DFT results

DFT-PBE gives a (010) slab of orthorhombic PtNiSi$_2$ (Pmc2$_1$) (17.6 Å slab) a density of states within about 0.2 eV of the Fermi level of 0.443 states/eV per atom. DFT (LDA) predicts that a two-dimensional structure of rhombohedral ZrSSe (R3m) (number of layers: 2) has a calculated smallest direct gap of 0.867 eV. GLLB-SC predicts that a two-dimensional structure of monoclinic WTeS (C2/m) (number of layers: 2) has a calculated smallest direct gap of 1.581 eV. PET-OMat-S (machine-learned potential) gives monoclinic Cd$_2$Sn$_2$AsP$_3$ (C2) a shear modulus (Hill average) of 28.18 GPa, a Young's modulus (Hill average) of 71.65 GPa, a highest zone-centre vibration of the computed cell of 319.1 cm⁻¹, an energy of mixing from CdSnAs2 and CdSnP2 in the I-42d structure of 2.483 meV/atom, a Poisson's ratio (Hill average) of 0.271 and a longitudinal speed of sound in a polycrystal of 4.306 km/s.